Computed values

Crystal  Space group  Theory  Remark  Formation energy [eV/atom]  experiment
W2MoReS8  P-6m2, #187  PBE+D3(BJ)  -  -0.8  -
HfN  P-6m2  LDA  doubtful: it includes the strain energy of another functional's geometry  -1.8  HfN (cubic, Fm-3m): formation enthalpy = -88.24 kcal/mol